Simulation summary

formula	space group	method	remark	E_form [eV per atom]
RbLiZnTe2	I-4m2	LDA	-	-0.88
PdPtB	Cm	r2SCAN+rVV10	doubtful: it includes the strain energy of another functional's geometry	-0.29